{"formula": "Rh3IrMo8Nb4", "sg": "Cm, monoclinic", "case": "biaxial ε∥ = -1.5%, (001) plane", "xc": "SevenNet-0 (machine-learned potential)", "E(ε) − E(0) [meV per atom]": 9.523, "mean in-plane stress σ∥ (positive = tensile) [GPa]": -6.444}